{"compound": "monoclinic Cd2AgTlSe4", "space_group": "Cm", "method": "HSE", "calculated minimum direct band gap [eV]": 0.08}
{"compound": "tetragonal BeAg2SiSe4", "space_group": "I-4", "method": "HSE", "calculated minimum direct band gap [eV]": 2.48}
{"compound": "cubic VMg6O8", "space_group": "Fm-3m", "method": "HSE", "calculated minimum direct band gap [eV]": 2.95}
{"compound": "orthorhombic LiCN", "space_group": "Pnma", "method": "r²SCAN", "calculated minimum direct band gap [eV]": 6.12}
{"compound": "SrCaF4", "space_group": "Cmc21", "method": "HSE", "calculated minimum direct band gap [eV]": 8.25}
{"compound": "orthorhombic MgCu2SiSe4", "space_group": "Pmn21", "method": "HSE", "calculated minimum direct band gap [eV]": 2.15}
{"compound": "tetragonal ordered Mg0.25Cd0.75S", "space_group": "I-42m", "method": "r²SCAN", "calculated minimum direct band gap [eV]": 2.12}
{"compound": "tetragonal CuLiO", "space_group": "I4/mmm", "method": "r2SCAN+U", "calculated minimum direct band gap [eV]": 2.46}